Simulation summary

formula, functional, remark, lg(k_fwd/s⁻¹) at 200 °C, lg(k_fwd/s⁻¹) at 300 °C, lg(k_fwd/s⁻¹) at 400 °C, "log10 of the site-normalized backward rate constant in s⁻¹ at unit coverages, 300 °C"
elementary step CFCO* + * → CF* + CO* on Ru(0001), harmonic transition-state theory on rev-vdW-DF2, this method missed its lab check on barriers, 10.7, 11.2, 11.5, -1.0
surface reaction MoHO2F_ads → MoO2F_ads + H_ads on single-crystal Mo(110), harmonic transition-state theory on r²SCAN+rVV10//rev-vdW-DF2, the same calculation in rev-vdW-DF2 missed its lab check on barriers, 11.5, 11.8, 12.0, 9.7